RuCuAl4 in P4/mmm
functional: GGA-PBEsol
lattice constant a: 4.112 Å
lattice constant c: 5.783 Å
density: 4.629 g/cm³
mean distance to the nearest neighbour: 2.510 Å
shortest distance between two atoms: 2.509 Å

MgV2O4 in I41/amd, copper-for-magnesium substitution, substituted fraction x = 1/4
functional: r²SCAN
remark: not the ground state
lattice constant a: 5.917 Å
lattice constant c: 8.388 Å
mean distance from the doped site to its 4 nearest neighbours: 1.987 Å
change in volume per atom: -0.577 %

beta-As2Te3 in R-3m, Lu substituting for Te (3-fold site), 1 in 21
functional: r²SCAN+D3(BJ)
lattice constant a: 4.061 Å
mean distance from the doped site to its 3 nearest neighbours: 2.965 Å
change in volume per atom: 0.520 %

CaGe2O5 in P-1, niobium-for-calcium substitution, dopant: Nb, 25%
functional: r²SCAN
lattice constant a: 5.482 Å
lattice constant b: 5.496 Å
lattice constant c: 6.975 Å
change in volume per atom: 1.641 %

Fe4Co in P-3m1
functional: GGA-PBEsol
lattice constant a: 2.428 Å
lattice constant c: 19.25 Å
density: 9.540 g/cm³
mean distance to the nearest neighbour: 2.368 Å
shortest distance between two atoms: 2.343 Å

La2Cu3Ga4Al in P-4m2
functional: r²SCAN
lattice constant a: 4.234 Å
lattice constant c: 10.44 Å

TaSn2SSe5 in P3m1, gallium-for-tin substitution (next to 6 Se), substituted fraction x = 1/8
functional: r²SCAN+D3(BJ)
lattice constant a: 3.667 Å
lattice constant c: 18.45 Å
mean distance from the doped site to its 6 nearest neighbours: 2.590 Å
change in volume per atom: -1.610 %

HfZrCoSi2 in I-4m2
functional: GGA-PBEsol
lattice constant a: 3.807 Å
lattice constant c: 11.18 Å
density: 7.892 g/cm³
mean distance to the nearest neighbour: 2.507 Å
shortest distance between two atoms: 2.287 Å

Ca2Pt2Ga in P-1
functional: r²SCAN
lattice constant a: 5.657 Å
lattice constant b: 5.665 Å
lattice constant c: 7.782 Å

Fe5Si3 in P63/mcm
functional: GGA-PBEsol
lattice constant a: 6.612 Å
lattice constant c: 4.620 Å
measured: a = 6.73, c = 4.7 Å (D8_8)

Rb2LiLuCl6 in Fm-3m, S substituting for Cl, 1 in 24
functional: r²SCAN
lattice constant a: 10.26 Å
mean distance from the doped site to its 2 nearest neighbours: 2.564 Å
change in volume per atom: 0.286 %

Sr2CaAu in Cmcm, yttrium-for-calcium substitution, substituted fraction x = 1/6
functional: r²SCAN
lattice constant a: 4.199 Å
lattice constant b: 13.91 Å
lattice constant c: 10.52 Å
mean distance from the doped site to its 2 nearest neighbours: 2.867 Å
change in volume per atom: -0.712 %